Computed values

Li2ClI (R-3m) by DFT (LDA) → volume 20 Å³ per atom
Ru5GeSi2 (P2/m), biaxially strained by -1% in the (100) plane by DFT (PBE) → lattice constant a 5.389 Å, lattice constant b 4.031 Å, lattice constant c 9.828 Å, density 9.866 g/cm³, mean distance to the nearest neighbour 2.439 Å, shortest distance from Ru to its first shell of neighbours 2.361 Å
W3ZrO8 (P2/m) by PET-OMAD-S (machine-learned potential) (remark: without LO-TO splitting) → top optical phonon 725 cm⁻¹
ScAuSi (P-6m2), biaxially strained by -1.5% in the (0001) plane by DFT (PBEsol) (remark: doubtful: the average over energy may be far from the value at the Fermi level itself, and can even change the other way) → density of states within about 0.2 eV of the Fermi level 0.362 states/eV per atom